| Compound | Space group | Case | Functional | Remark | Final number of silicon vacancies (V_Si) | Number of displaced atoms remaining (interstitial, off-site or antisite) | Number of same-species replacements | Distance between the initial and final positions of the primary knock-on atom (PKA) [Å] |
|---|---|---|---|---|---|---|---|---|
| Si | No. 227 | Si recoil, bonded to 4 Si, 144-atom cell at 0 K, kicked along [0.03 -1 0.37], 43° from pointing at a bonded neighbour, on a line that passes 1.2 Å from the Si atom 4.3 Å ahead, one trajectory after a recoil of 15.7 eV | r²SCAN molecular dynamics | from the last frame, without relaxing | 1 | 2 | 1 | 4.5 |